Simulation summary

Mg3STe2 (space group P-3m1)
functional: PET-OMAD-S (machine-learned potential)
formation energy: -0.99 eV per atom

ScAlTa2O8 (scandium aluminum tantalum oxide) (space group Imm2)
functional: HSE06
formation energy: -3.17 eV per atom

CaMg2WO6 (calcium magnesium tungsten oxide) (space group R3)
functional: vdW-DF2
formation energy: -3.03 eV per atom

ScPtPd2 intermetallic (space group P4/mmm)
functional: MACE-MPA-0 (machine-learned potential)
formation energy: -0.92 eV per atom